Calculated properties

| Compound | Case | Functional | Remark | Thermodynamic charge-state transition energy (+4/+3) measured from the valence band top of amorphous InGaZnO4 [eV] |
|---|---|---|---|---|
| N substituting for O together with added F near the amorphous SiO2/amorphous InGaZnO4 interface (structural model 2) | 3.5 angstroms inside the InGaZnO4 (amorphous) from interface 1 | TASK | one site in one model; a metastable level in HSE06; the glass itself may hold the carrier; includes a wider rearrangement of the stack; an unsure charge correction; the same calculation in HSE06 missed its lab check | 1.91 |